Computed values

According to GLLB-SC, MgZnO<sub>2</sub> (I4<sub>1</sub>/amd, No. 141) (uniaxial [100] strain of +0.5%) has a theoretical bandgap energy of 3.81 eV. In experiments on Mg0.5Zn0.5O (alloy), the band gap is 4.5 eV (film).

According to optB88-vdW, MgCdTe<sub>2</sub> (P3m1, No. 156) has a theoretical bandgap energy of 1.29 eV.

At the rev-vdW-DF2 level, HfPtSe<sub>4</sub> (P-3m1, No. 164) (biaxial ε<sub>∥</sub> = -1.5%, (0001) plane) shows a theoretical bandgap energy of 0.00 eV.

At the PBE0@PBE level, Ta3SeI7 (P63mc) shows a theoretical bandgap energy of 1.87 eV.

At the DFT (LDA) level, CuHfN<sub>2</sub> (P3m1, No. 156) (uniaxial [0001] strain of -1.5%) shows a theoretical bandgap energy of 0.00 eV.

At the rVV10 level, PbSnBr<sub>4</sub> (P4/nmm, No. 129) shows a theoretical bandgap energy of 1.06 eV.

According to r2SCAN+rVV10, Ti<sub>2</sub>TaNbRu<sub>4</sub> (P4/mmm, No. 123) (uniaxial [110] strain of -2%) has a theoretical bandgap energy of 0.00 eV.

At the GW (G0W0 from PBE) level, LN (P4mm, No. 99) (+3.38% shear deformation between [001] and [110]) shows a theoretical bandgap energy of 3.38 eV. When unstrained LiNbO3 (trigonal, R3c) is measured, the band gap is 4.2 eV (single crystal).